First-principles data

HISS predicts that the (100) surface of LiRaAgAs2 (I-4m2) (9.2 Å film) (remark: doubtful) has an electron affinity of 2.66 eV.
HISS+SOC gives an orthorhombic AgBiSF2(100) slab (No. 63) (3.8 Å slab) an electron affinity of 3.21 eV.
r²SCAN predicts that a tetragonal ordered PbS0.25Se0.5Te0.25(110) slab (No. 123) (12.3 Å slab) has an electron affinity of 3.36 eV.
r²SCAN gives the (010) surface of CdZn3Se2Te2 (Cm) (10.5 Å film) an electron affinity of 3.68 eV.
HSE predicts that a neutral selenium monovacancy (next to 2 Ge and 1 Sn) in a sheet of Ge6SnSe8 (30-atom supercell) has an electron affinity of 4.31 eV.
DFT-LDA gives an orthorhombic CsTlCu2Cl4(100) slab (No. 23) (7.4 Å slab) an electron affinity of 2.92 eV.
HSE predicts that the (100) surface of Mg2AgGaSe4 (I-42m) (6.0 Å film) has an electron affinity of 4.14 eV.
HISS predicts that an orthorhombic InAl2AsSb2(010) slab (No. 44) (6.5 Å slab) has an electron affinity of 4.81 eV.
rev-vdW-DF2 predicts that the (010) surface of Sc4S5Se (C2/m) (7.4 Å film) has an electron affinity of 4.83 eV.
GGA-PBEsol predicts that a tetragonal Cs2SnCl4Br2(100) slab (No. 139) (7.5 Å slab) has an electron affinity of 4.56 eV.
HSE predicts that the (010) surface of LiLa2ReO6 (P21/c) (8.5 Å film) has an electron affinity of 3.77 eV.
r²SCAN predicts that the (11-20) surface of FrPbCO3F (P-6m2) (13.5 Å film) has an electron affinity of 1.79 eV.
HSE gives a monoclinic Mg3Pb4Se7(110) slab (No. 12) (8.0 Å slab) an electron affinity of 2.92 eV.
WC predicts that an orthorhombic Ca2BN2F(001) slab (No. 62) (5.0 Å slab) has an electron affinity of 1.88 eV.
HSE gives an orthorhombic HfPTe(100) slab (No. 71) (10.8 Å slab) an electron affinity of 4.38 eV.
GGA-PBEsol gives the (010) surface of In3GaPAs3 (Cm) (8.4 Å film) an electron affinity of 3.98 eV.
r²SCAN predicts that the (100) surface of Tl2HgGeTe4 (I-42m) (8.3 Å film) has an electron affinity of 4.05 eV.
HSE predicts that the (100) surface of KTlS (P21/m) (22.2 Å film) has an electron affinity of 1.57 eV.
GGA-PBEsol predicts that the (010) surface of Y4N2Te3 (C2/m) (8.1 Å film) has an electron affinity of 3.12 eV.
HSE predicts that the (11-20) surface of Pb2CdSnSe4 (R3m) (10.5 Å film) has an electron affinity of 3.94 eV.
WC gives a monoclinic PdAgO2(100) slab (No. 12) (17.2 Å slab) an electron affinity of 3.93 eV.
LAK predicts that an orthorhombic Pb3SeTe2(001) slab (No. 71) (13.4 Å slab) has an electron affinity of 3.87 eV.
EV93 gives the (100) surface of Hg2ZnO3 (Cmc21) (15.8 Å film) an electron affinity of 4.23 eV.
r²SCAN+D3(BJ) gives a freestanding sheet of monoclinic ordered Hf0.75Zr0.25S0.5Se1.5 (No. 6) (layer count 2) an electron affinity of 5.11 eV.